Simulation summary

PBEsol on r²SCAN+rVV10 geometries predicts that an unsupported 8-cation-layer (011) slab cleaved from ferroelectric o-HfO2 (Pca21) (c-axis polarization, 1 HCl added to each side of the slab, in-plane cell area 37 Å²) (remark: not checked against measurements; includes the effect of the field from its faces' net charge; the bare film is only metastable; it may have no barrier to the lower form; only metastable) has a binding energy per adsorbed HCl relative to the pristine film (negative for favorable binding) of -2.231 eV.

one-shot HSE06 on r²SCAN+rVV10 orbitals and geometries predicts that a t-Hf0.5Zr0.5O2 (110) slab in vacuum (P42/nmc, 6 cation layers) (indices based on a 3.6 × 3.6 × 5.2 Å unit cell, layered Hf/Zr ordering, 2 adsorbed H2O per face, 26 Å² surface cell) (remark: the same calculation in r2SCAN+rVV10 missed its lab check; the bare film is only metastable; it may have no barrier to the lower form; only metastable) has a binding energy per adsorbed H2O relative to the pristine film (negative for favorable binding) of -1.586 eV.